amorphous InGaO_x (In/Ga = 1/1), Ga atom (bonded to 4 O; 3.56 Å from the defect) at interstitial H (charge -1; as H on metal; nearest metals Ga at 1.5 Å, In at 2.3 Å, Ga at 3.2 Å, In at 3.3 Å and Ga at 3.3 Å) by DFT-r2SCAN (remark: such values missed their lab check; a learned potential made the glass; usually not the lowest form at this charge) → gallium-71 quadrupolar coupling C_Q 34.4 MHz, η (EFG) 0.35
monoclinic ZrO2, scandium-on-zirconium substitution, charge 0, spin 1/2, about C1 symmetry, nucleus: Zr with 7 O at 2.05 to 2.26 Å, 2.26 Å from the atom with the most spin by r2SCAN on HSE06 geometries (remark: a lower, rearranged state exists) → ⁹¹Zr quadrupole coupling constant C_Q -28.9 MHz, net spin within the atom's Voronoi cell -0.013 electrons
the aqueous conversion of [Ti(C2O4)2(H2O)3] (pentagonal bipyramidal, singlet, ligand bound by 4 carboxyl O) to [Ti(C2O4)2(H2O)2] (octahedral, singlet, ligand bound by 4 carboxyl O), balanced by liquid water; ligand, in any protonation state: oxalate by ωB97M-V/SMD//B3LYP-D4 with no outer waters (remark: not checked against measurements) → standard free energy change ΔG° at 25 °C -9.2 kJ mol⁻¹
Si-H bond oxidation by H2O2 with HF in aqueous solution, SiH2(GeH3)-H cluster model of SiGe, multi-step oxidation pathway, 3 extra explicit waters, 1 mol L⁻¹ pre-associated etchant by LC-ωPBE-D3(BJ)/SMD//B3LYP-D4 (remark: this method missed its lab check; the change with temperature is unreliable) → log10 of the Eyring rate constant per bond (s⁻¹) at 80 °C and 1 M preassociated etchant -12.1
O_i close to the Si(001)–Si2N2O boundary, z = 4.4 Å into a-Si2N2O (z = 0 at interface 1), nearest bonded atoms 2 Si at q = 0 and 3 Si at q = -2 by DFT-HSE06 (remark: one site in one model; this method missed its lab check) → isotropic N-14 hyperfine coupling constant of the atom with the largest spin density, charge state -1 33.8 MHz
InGaZnO4 in a low-density amorphous state at 4.75 g/cm³, O atom (bonded to 2 Ga and 1 Zn; 3.61 Å from the defect) at an O vacancy with one H 4.3 Å away (charge +1; as H on metal; the missing O was bonded to 2 In and 1 Ga; the metals nearest to the vacant site are Ga at 1.9 Å, In at 2.4 Å, In at 2.9 Å, Zn at 3.3 Å and Zn at 4.0 Å) by DFT-r2SCAN (remark: such values missed their lab check; a learned potential made the glass) → ¹⁷O quadrupolar coupling constant C_Q 5.44 MHz, η (EFG) 0.64
amorphous Na2Si2O5, one Ar atom, at one cell's lowest site, centred 2.82 Å from the nearest atom of the undisturbed glass, closest contact Ar to Na 2.89 Å by rev-vdW-DF2 on r2SCAN+rVV10 geometries (remark: not checked against measurements; a learned potential made the glass) → energy of solution from the gas phase (negative if energetically favourable) 0.03 eV
single antimony adatom on a bare InP(110) surface, adsorption only, no surface reaction by HSE06+D3(BJ)//r2SCAN+rVV10 (remark: the same calculation in r2SCAN+rVV10 missed its lab check) → E_bind vs. free atom (> 0 if bound) 2.15 eV
gaseous Ru(CO)3(PH3), name: tricarbonyl(phosphine)ruthenium by ωB97M-V//ωB97X-D3(BJ) (remark: not checked against measurements; unsure, as CCSD(T) disagrees) → adiabatic IP 6.65 eV
Hf(NEtMe)4 adsorbed on hydroxylated monoclinic HfO2(-111), with 2.3 terminal OH, 2.3 bridging OH and 2.3 H2O per nm², coverage 0.76 per nm², reacted: HfC12H33N4 (with H from the surface, on Hf and O) by RPBE-D3//r2SCAN+rVV10 (remark: not checked against measurements; other products may be lower) → reactive adsorption energy E_ads vs. gas-phase adsorbate (more negative = stronger binding) -2.10 eV
a layer of atomic N on the Mo/Si-terminated tetragonal MoSi2(110) surface, 5.6 N atoms/nm² by BEEF-vdW on rescaled rev-vdW-DF2 geometries (remark: the same calculation in rev-vdW-DF2 missed its lab check on pure metals) → average N adsorption energy referenced to gaseous NH3 less 3/2 H2, negative if exothermic 0.14 eV
diamond-cubic Ge (Fd-3m), B on Ge's site next to interstitial O, at the measured lattice, charge -1, C1 but nearly Cs symmetry, local vibrational mode: the 2nd highest of 5, shared by the defect's O and B by DFT-PBEsol → harmonic mode frequency ω (64-site supercell, Brillouin zone sampled at one point) 556 1/cm
InN(0001) with H background coverage around the reaction site, reaction InCH3(g) + NH2* → NH(InH(CH3))* (insertion in a surface bond) at a surface In atom, θ_H = 0.75 ML, neighbouring In site occupied by H, cell area 1.30 nm² by rev-vdW-DF2//r2SCAN+rVV10 (remark: not checked against measurements; the surface rearranged as it relaxed) → adsorption energy before reaction, E(adsorbed) − E(separated) -2.23 eV, E(product) − E(separated reactants) -0.65 eV
F2 on α-cristobalite SiO2 (101) with 4.9 F per square nanometre, molecular adsorption, coverage 0.61 nm⁻² by HSE06-D3//r2SCAN+rVV10 (remark: not checked against measurements) → adsorption energy, negative when adsorption is favourable -0.07 eV
O vacancy near the interface of monoclinic ZrO2(001) on amorphous SiO2, 0.2 Å into the monoclinic ZrO2 from interface 1, total charge 0, reaction: the O vacancy + H2 → 2 H on its cations by HISS + transition-state theory with a kT/h prefactor (remark: one path at one site in one model; not checked against measurements) → base-10 logarithm of the zero-point-corrected forward rate in s⁻¹ at 125 °C 3.1, base-10 logarithm of the zero-point-corrected forward rate in s⁻¹ at 400 °C 7.3, log10 k_r (s⁻¹, ZPE-corrected, T = 125 °C) -10.4, log10 k_r (s⁻¹, ZPE-corrected, T = 400 °C) -0.7
amorphous In-Ga-Zn-O (In:Ga:Zn = 4:1:1), O atom (bonded to 3 In; to 4 In without the defect; 3.08 Å from the defect) at an O vacancy holding one H (charge -1; as H on metal; the missing O was bonded to 2 In, 1 Ga and 1 Zn; nearest metals In at 1.7 Å, Ga at 1.8 Å, Zn at 2.3 Å, In at 2.5 Å and Zn at 3.8 Å) by DFT-r2SCAN (remark: not checked against measurements; a learned potential made the glass; metals trap two of the electrons, and in HSE06 such forms are almost never as stable as charge +1; without the cell's charged background, about 0.2 eV higher per unit of positive charge; with the core hole its sign may differ) → O 1s XPS binding energy shift (initial-state approximation) referenced to the mean of all O sites in the defect-free film 0.32 eV, initial-state O 1s core-level shift (CLS) from the same atom's binding energy in the pristine structure -0.06 eV
hydrolysis of the Si–Cl bond in Si(SiH3)3–Cl (a cluster model of halogen-etched silicon) in aqueous solution, in neat water with 2 additional explicit waters, associative route by ωB97M-V/SMD//B3LYP-D4 (remark: this method missed its lab check) → gas-phase electronic energy term in the Gibbs free energy barrier ΔG‡ at 25 °C 35.1 kJ mol⁻¹, contribution of implicit solvation to the free energy of activation at 25 °C -58.3 kJ mol⁻¹, ΔZPVE term in ΔG‡ (25 °C) 4.5 kJ mol⁻¹, finite-temperature enthalpy correction to the Gibbs free energy barrier (without ZPVE) at 25 °C -5.1 kJ mol⁻¹, entropy correction (-TΔS) to the Gibbs activation energy at 25 °C 54.6 kJ mol⁻¹
8-formula-unit perovskite SrZrO3 cell containing 1 Al and 1 Nb in place of Zr atoms, stress-free P-1 cell, most stable atomic arrangement found by r2SCAN+rVV10 (remark: not checked against measurements) → O-projected weight of the valence band edge 0.96, Nb contribution to the conduction band minimum 0.57, Zr contribution to the conduction band minimum 0.27, O contribution to the conduction band minimum 0.13
reaction of Ga(CH3)2I with HI to form Ga(CH3)I2 and CH4 in the gas phase by ωB97M-V//ωB97X-D3(BJ) (remark: this method missed its lab check on activation energies) → H(TS) − H(separated reactants) at 298 K on the singlet (S = 0) surface 42.9 kJ mol⁻¹
hydrogen transfer to the surface (Si3H8* → SiH3SiH2SiH2* + H*) on Si-terminated NbSi2(10-12) with an initial Si adatom density of 13.7 nm⁻², lateral cell area: 1.53 nm² by optB88-vdW//rev-vdW-DF2 (remark: not checked against measurements; the layer has a lower arrangement that the search missed) → ΔE_rxn (species adsorbed separately) -0.97 eV
amorphous InGaO_x (In/Ga = 1/2), O atom (bonded to 1 In and 2 Ga; 2.65 Å from the defect) at interstitial H (charge +1; as a hydroxyl; nearest metals Ga at 2.2 Å, Ga at 2.4 Å, Ga at 2.7 Å, Ga at 2.7 Å and Ga at 2.8 Å) by DFT-r2SCAN (remark: such values missed their lab check; a learned potential made the glass; includes a lasting rearrangement of the glass) → ¹⁷O quadrupolar coupling constant C_Q 5.68 MHz, η (EFG) 0.23
monoclinic Ga2O3, vacancy–nitrogen complex (V_Ga–N_O), Ga site with 4 O neighbours at a mean 1.84 Å and O site with 3 Ga neighbours at a mean 1.87 Å, magnetic moment 0 μ_B at q = -2 and 1 μ_B at q = -3 by DFT-r2SCAN (remark: one charge is never the lowest (negative U); a lower electronic state was found; the pair isn't bound at some charges; from an extrapolated curve; such values missed their lab check) → ΔE_rel at q = -3, initial geometry q = -2 3.55 eV
SiH3Cl/Si-terminated Mo3Si(110) with an O precoverage of 17.0 nm⁻², lateral cell area: 1.35 nm² by optB88-vdW//rev-vdW-DF2 (remark: the same calculation in rev-vdW-DF2 missed its lab check on clean surfaces; the surface itself rearranges; the layer rearranges into a lower form than its reference; it may split as it lands; the search may have missed a lower arrangement of the layer; may include a further rebuilding of the surface; it binds differently on the clean surface) → change in adsorption energy relative to the clean surface (positive = weaker binding) 0.99 eV
first transition state in the aqueous cleavage of the Si-O bond of Si(NH2)2(OH)-OSiH3 (a cluster model of silicon oxynitride) by HO2⁻ (keeping its O-O bond), 3 further explicit waters, etchant at 1 mol/L, associative path; at this point: Si-O forms and H transfer by ωB97M-V/SMD//B3LYP-D4 → Wiberg bond index of the Si–O bond to the leaving group 0.60, q_IAO(central Si) 1.79 e, leaving-oxygen IAO charge -1.04 e, Wiberg index for the partially formed Si-O bond 0.27